| Crystal | Case | Theory | Remark | Adsorption energy (negative if bound) [eV] |
|---|---|---|---|---|
| MeOH adsorbed on α-cristobalite SiO2(101) with 2.4 OSiMe3 and 2.4 OH per nm² | molecularly adsorbed at 0.61 per nm² | ωB97M-V//r²SCAN+rVV10 | not checked against measurements; one of several forms of this termination | -0.76 |
| BCl₃ adsorption on NH₂- and H-covered Si(100)-2×1, one NH₂ and one H per dimer, all NH₂ on the same side of the row | molecularly adsorbed at 0.85 per nm² | HSE06-D3//r²SCAN+rVV10 | not checked against measurements | -1.65 |